Computed values

ferroelectric lithium niobate, Gd at the Nb position (Gd_{Nb})
functional: r2SCAN
shortest Gd–O bond length, q = +4: 2.17 angstrom
magnitude of the Gd displacement from its lattice site for defect charge +4: 0.36 angstrom
shortest Gd–O bond length, q = +2: 2.12 angstrom
magnitude of the Gd displacement from its lattice site for defect charge +2: 0.10 angstrom
shortest Gd–O bond length, q = -2: 2.16 angstrom
magnitude of the Gd displacement from its lattice site for defect charge -2: 0.04 angstrom